Computed values

According to PBEsol on HSE06 geometries, C on Si's site next to interstitial Co in diamond cubic Si [Fd-3m] (charge 0, spin 1/2, about C2v symmetry, nucleus: Si with 1 C at 1.99 Å, 1 Co at 2.37 Å and 3 Si at 2.44 to 2.46 Å, 2.37 Å from the atom with the most spin, mean of 2 alike) has a net spin within the atom's Voronoi cell of 0.027 electrons.

According to a collision-limit estimate on ωB97M(2)//PBE0-D3(BJ), the gas-phase reaction Ca(OAc)2 → Ca(OAc) + OAc (remark: not checked against measurements) has a log₁₀ of the upper-bound high-pressure-limit rate coefficient in s⁻¹ at 200 °C of -40.5, a log₁₀ of the upper-bound high-pressure-limit rate coefficient in s⁻¹ at 300 °C of -30.0 and a log₁₀ of the upper-bound high-pressure-limit rate coefficient in s⁻¹ at 400 °C of -22.7.

At the r²SCAN with HSE06 band edges level, the Fe(i) defect in bixbyite indium(III) oxide [Ia-3] (remark: a lower state may be missing; a charge may not be stable; the carriers may be the host's own; a further charge may be stable) shows a max. stable charge state q of 4 e.

At the r²SCAN+rVV10 level, a free-standing (201) film of 3 cation layers cut from antipolar orthorhombic (Pbca) ZrO2 (indexed on a 10.1 × 5.3 × 5.1 Å cell, bare) (remark: not checked against measurements; the film left that phase as it relaxed, and what it became depends on the search) shows a CN_eff (cation layer 1 from the surface, two-face average) of 4.8 and a CN_eff (cation layer 2 from the surface, two-face average) of 6.2.

According to B2GP-PLYP-D3(BJ)//ωB97X-D3(BJ), the gas-phase dissociation CH4 → CH3 + H (remark: not checked against measurements) has a bond dissociation energy at 0 K of 4.36 eV.

According to ωB97M-V//ωB97X-D3(BJ), gaseous InMe2(nBu) (name: butyldimethylindium) has an In 5p weight in the excess-electron MO of the relaxed anion of 58 %, an In 5s weight in the excess-electron MO of the relaxed anion of 17 %, a C 2p weight in the excess-electron MO of the relaxed anion of 10 %, a H 1s weight in the excess-electron MO of the relaxed anion of 5 %, an added-electron orbital character not attributable to occupied free-atom shells (geometry-optimized anion) of 6 % and a r_rms (added-electron orbital, anion at its optimized geometry) of 2.4 Å.

According to DFT (r2SCAN), an H atom (of a hydroxyl; nearest O at 0.994 and 1.73 Å; its O has In at 2.14 Å (which has 5 O), In at 2.20 Å (6 O), Zn at 2.47 Å (5 O)) at interstitial H (charge +1; as a hydroxyl; nearest metals In at 2.5 Å, In at 2.7 Å, In at 2.7 Å, Zn at 2.8 Å and Zn at 3.0 Å) in a-InGaZnO (In:Ga:Zn = 5:1:6) (remark: such values missed their lab check, which had only other elements; a learned potential made the glass) has a ²H quadrupole coupling constant C_Q of 0.207 MHz and an electric field gradient asymmetry parameter of 0.09.

At the PBEsol ΔSCF on r²SCAN+rVV10 geometries level, a surface Ru atom (bonded to H, 6 Al and 4 Ru, and to C and Pt of the adsorbate; 0.2 Å above the adsorbate-free surface's top heavy atom) beside intact adsorbed Pt(MeCp)Me3 on pristine RuAl (110) facet (adsorbate coverage of 1.00 per nm²) (remark: its lab check passed, but had no case like this; partly dissociated, with a bond stretched by over 18%; at best metastable, as a reacted form is lower) shows a XPS chemical shift of Ru 3d5/2 from the substrate component of 0.43 eV.

At the RPBE//rev-vdW-DF2 level, the SiF3CH3_ads → CH3_ads + SiF3_ads step on the Ru/Si-terminated surface of CsCl-type RuSi(110) (remark: DFT didn't follow the whole path; the reactant is unbound in this method, so this means little) shows an activation energy from the adsorbed reactant of 1.74 eV.

At the DFT-PBEsol level, Al_3 cluster on the clean Ta-terminated θ-TaN(0001) surface (best structure from the search, no reaction with the substrate) (remark: the same calculation in r2SCAN+rVV10 missed its lab check) shows a cluster binding energy per atom vs. separated adatoms on the surface (positive = bound) of 0.40 eV, a detachment energy of one atom to an isolated adatom of 0.88 eV, an energy per atom relative to the bulk metal of -0.67 eV and an average energy per atom needed to remove all atoms of the cluster from the surface to vacuum as free atoms of 4.48 eV.

At the optB88-vdW//rev-vdW-DF2 level, the reaction Sc(CH3CH(CH2)CH3)Cl2* → Sc(CH3C(CH2)CH3)Cl2* + H* on Al/Sc-terminated Al3Sc(111) (remark: this method puts whole depositions too far uphill) shows a surface reaction energy ΔE, each adsorbate in its own cell of -0.11 eV.

According to r²SCAN+rVV10, one CO2 molecule in borophosphosilicate glass with three B and two P to 14 Si (modelled as Si28B6P4O75) (at one cell's lowest site, centred 2.71 Å from the nearest atom of the undisturbed glass, closest contact C to O 2.77 Å, at rest) (remark: the glass is a bond-switching model) has a q_Bader(molecule) of -0.02 e, a largest bond distance within the molecule of 1.170 Å, a Δr_max of the host atoms of 0.11 Å and a glass deformation energy E_def of 0.03 eV.

According to r²SCAN+rVV10, S-site Pb in free-standing 2H-WS2 single layer (remark: such values missed their lab check) has a trap level E_t − E_v (0/-) of 1.52 eV, a trap depth E_c − E_t (0/-) of 0.46 eV, a CTL (0/-1) w.r.t. vacuum of -4.44 eV, a trap level E_t − E_v (-/2-) of 2.55 eV, a trap depth E_c − E_t (-/2-) of -0.58 eV and a CTL (-1/-2) w.r.t. vacuum of -3.40 eV.

At the harmonic transition-state theory on optB88-vdW//rev-vdW-DF2 level, the splitting of surface-bound SiH2N(C(CH3)(NCH3))(CH3) into surface-bound SiHN(C(CH3)(NCH3))(CH3) and one hydrogen adatom on the (111) face of nickel (remark: the same calculation in rev-vdW-DF2 missed its lab check on barriers) shows a base-10 logarithm of the forward reaction rate constant in s⁻¹ at 200 °C of 11.7, a base-10 logarithm of the forward reaction rate constant in s⁻¹ at 300 °C of 11.8, a base-10 logarithm of the forward reaction rate constant in s⁻¹ at 400 °C of 11.9 and a lg(k_rev/s⁻¹) at 300 °C, site-normalised, unit coverages of 9.4.

According to DFT (r2SCAN), diffusion of the Al self-interstitial along the Σ3 (111)[1-10] symmetric tilt grain boundary in CsCl-type NiAl (remark: not checked against measurements; the defect's lowest form includes an antisite, and might come apart) has a segregation energy of the defect from the NiAl lattice interior (negative = trapped at the boundary) of -4.22 eV.

According to r²SCAN-D4//ωB97X-D3(BJ), the product complex for the gas-phase silylation reaction Hf(CH3O)4 + Si2H6 → Hf(CH3O)3(SiH3) + SiH3OCH3 (calculated as a singlet) (remark: not checked against measurements) has a H − H(separated reactants) at 298 K of 9.5 kJ/mol.

At the r²SCAN+rVV10 level, a freestanding (011)-oriented HfO2 thin film 8 cation layers thick, cut from the ferroelectric orthorhombic Pca2_1 phase (polar axis [001], 1 added O (peroxo) per side per 37 Å² cell) (remark: not checked against measurements; it may have no barrier to the lower form; only metastable) shows a mean cation–O bond length for 3-coordinate O on the negatively polarized surface of 2.12 Å, an avg. O Bader charge (bound to 3 cations, negative polar face) of -1.31 e, a mean bond length of peroxide O bound to 2 cations (at the polarization's negative face) of 2.18 Å and a mean Bader charge of peroxide O bound to 2 cations (at the polarization's negative face) of -0.68 e.

At the optB88-vdW//r²SCAN+rVV10 level, the reaction Hf(NO3)4 → HfN4O12* (with its ring open) at a full inhibitor layer of aniline (bound by aniline → C6H6N* + ½ H2; 2.0 per nm²), less one molecule per cell, on clean W(110) surface (1.48 nm² of surface per supercell) (remark: not checked against measurements; other bonds change too) shows a reaction energy from the separated reactants to the adsorbed products of -18.13 eV.

At the transition-state theory on optB88-vdW//r²SCAN+rVV10 level, the reaction Mo(PhEt)2 → C16H19Mo* + H* (by C-H scission, on the surface's metal atoms; Mo(PhEt)2 = bis(ethylbenzene)molybdenum) at a full inhibitor layer of pyridine (bound by pyridine → C5H4N* + ½ H2; 4.5 per nm²), less one molecule per cell, on TiN(100) (clean surface) (1.78 nm² supercell, gas pressure 10 Pa) (remark: not checked against measurements; an unconfirmed saddle; other bonds change too; with estimated vibrations) shows a log10 k_r (reverse reaction, k_r in s⁻¹) at 250 °C of -1.8.

At the ωB97X-D3(BJ) level, gaseous GaMeF⁺ (singlet, cation of: fluoro(methyl)gallium) shows a Hirshfeld atomic charge of Ga of 1.02 e, a sum of Hirshfeld atomic charges over the CH3 ligand of 0.18 e and a Hirshfeld atomic charge of F of -0.20 e.

At the DFT (r2SCAN) level, C trapped at a vacancy of Ni in Ni3Si [Pm-3m] (C next to 5 Ni, including the vacancy's formation, C taken from diamond, removed Ni referred to the pure element) (remark: not checked against measurements) shows a heat of solution without zero-point correction of 2.60 eV.

According to ωB97M(2) with measured sublimation enthalpies and rev-vdW-DF2's formation energy of the solid, the reaction TaCp(CO)4(g) + 3/2 [AlI3]2(g) + 5 H2(g) → Al3Ta(s) + CpH(g) + 4 CO(g) + 9 HI(g) (remark: the same calculation in ωB97M-V missed its lab check) has a ΔH_r at 298 K of 11.97 eV.

At the optB88-vdW//rev-vdW-DF2 level, the dissociation of adsorbed AlHF2 into adsorbed AlF2 and H on Mo(110) (remark: the same calculation in rev-vdW-DF2 missed its lab check; a bond is so stretched that an adsorbate may be little more than its pieces) shows an activation energy from the adsorbed reactant of 0.03 eV.

According to LAK on r²SCAN geometries, an O atom (bonded to 1 In, 1 Ga and 1 Zn; 3.11 Å from the defect) at an O vacancy holding one H (charge +1; as H on metal; the missing O was bonded to 1 In and 2 Zn; nearest metals Zn at 2.0 Å, In at 2.1 Å, Zn at 2.3 Å, Ga at 2.8 Å and Ga at 3.0 Å) in amorphous InGaZnO4 (a-InGaZnO4) (remark: such values missed their lab check; a learned potential made the glass) has a C_Q (e²qQ/h) of ¹⁷O of 4.92 MHz.